DFT results

crystal & system & theory & remark & piezoelectric constant e31 [C/m2] & piezoelectric constant e32 [C/m2] & piezoelectric constant e15 [C/m2] & piezoelectric constant e24 [C/m2] \\
\hline
polar orthorhombic (space group No. 29) Hf₀.₅Zr₀.₅O₂ co-substituted with Y (6.25% of cation sites) and Sc (6.25% of cation sites) plus compensating O-site vacancies (3.12% of O sites) & fully relaxed (zero stress), one Hf₁₄Zr₁₄Y₂Sc₂O₆₂ SQS realization, single ferroelectric domain, Voigt axes 1 ∥ long lattice vector and 3 ∥ P counted from fluorite & GGA-PBEsol & not checked against measurements; the polar phase is strongly distorted & 4.02 & -0.50 & 0.31 & 1.50 \\